Simulation summary

According to DD-PBE0 on HSE06 geometries, C substituting for O paired with C substituting for Si in α-quartz SiO$_{2}$ (charge -1, spin 1/2, about C1 symmetry, nucleus: O with 2 Si at 1.58 to 1.65 Å, 2.66 Å from the atom with the most spin) (remark: this charge is never the stable one) has a ¹⁷O hyperfine coupling (A$_{xx}$ + A$_{yy}$ + A$_{zz}$)/3 of -10.9 MHz, an electron–nuclear dipolar coupling constant T for ¹⁷O (A∥ = A$_{iso}$ + 2T) of -2.47 MHz, a ¹⁷O NQCC of -5.99 MHz and a spin density integrated over the atom's Voronoi cell of 0.015 electrons.
According to r2SCAN on HSE06 geometries, Zr on Al's site in alpha-Al2O3 in R-3c (charge -1, spin 1, about C3 symmetry, nucleus: O with 4 Al at 1.86 to 2.00 Å, 3.27 Å from the atom with the most spin, mean of 3 alike) (remark: in a test radical the isotropic part was over 25% off the all-electron value) has a ¹⁷O hyperfine coupling (A$_{xx}$ + A$_{yy}$ + A$_{zz}$)/3 of -2.46 MHz and an electron–nuclear dipolar coupling constant T for ¹⁷O (A∥ = A$_{iso}$ + 2T) of -0.50 MHz.
At the DD-PBE0 on HSE06 geometries level, interstitial Fe in monoclinic HfO2 in P21/c (charge 0, spin 1, about C1 symmetry, nucleus: O with 1 Fe at 2.04 Å and 4 Hf at 2.16 to 2.32 Å, 2.04 Å from the atom with the most spin) shows a ¹⁷O hyperfine coupling (A$_{xx}$ + A$_{yy}$ + A$_{zz}$)/3 of -10.3 MHz, an electron–nuclear dipolar coupling constant T for ¹⁷O (A∥ = A$_{iso}$ + 2T) of -0.85 MHz, a ¹⁷O NQCC of -2.09 MHz and a spin density integrated over the atom's Voronoi cell of -0.003 electrons.